{"compound": "Ni", "system": "oxygen in an interstitial position, at the energy minimum of the migration path", "method": "RPBE", "local moment on the solute [μB]": 0.1, "change in the total moment from the defect [μB]": -0.3}